compound, case, functional, In-O Wiberg bond order (bond to the leaving group), intrinsic atomic orbital charge on the central In [e], intrinsic atomic orbital charge on the leaving O [e]
first intermediate in the aqueous cleavage of the In-O bond of In(OH)F(H2O)-OIn(OH)2(H2O) (a cluster model of In2O3) by H2O2 (keeping its O-O bond), "3 further explicit waters, etchant at 1 mol/L, a path on which the metal first binds the new group; at this point: with the bond whole and a new group other than water on the metal", ωB97M-V/SMD//B3LYP-D4, 0.36, 1.60, -0.89
"second transition state in the aqueous cleavage of the In-O bond of In(OH)2(H2O)-OGa(OH)2(H2O) (a cluster model of an oxide of In, Ga, Zn or Sn, such as IGZO or ITO) by HF", "3 further explicit waters, etchant at 1 mol/L, a path on which the metal first binds the new group; at this point: In-O breaks", ωB97M-V/SMD//B3LYP-D4, 0.06, 1.66, -0.87